Simulation summary

PET-MAD-S 1.6 (machine-learned potential) run on Heusler Fe2GaV, (001) biaxial strain, ε∥ = -2.25%, ε⊥ = 0 (remark: without LO-TO splitting) finished: highest zone-center phonon = 339 cm-1
PET-OMAD-S (machine-learned potential) run on rock-salt hafnium mononitride in Fm-3m, shear strain of +3.6% between the [110] and [001] directions (remark: without LO-TO splitting) finished: highest zone-center phonon = 517 cm-1
PET-OMat-S (machine-learned potential) run on Ba4SiGeO8 in Pmn21, at 8 GPa (remark: without LO-TO splitting) finished: highest zone-center phonon = 912 cm-1
SevenNet-0 (machine-learned potential) run on L12 FePt3 in Pm-3m (remark: not the ground state; without LO-TO splitting) finished: highest zone-center phonon = 138 cm-1